First-principles data

PW91 run on PtSiV6 (Pm-3) (remark: doubtful: it includes the strain energy of another functional's geometry) finished: formation energy per atom = -0.44 eV/atom
PW91 run on CN2Zr3 (C2/m) finished: calculated energy band gap = 0.00 eV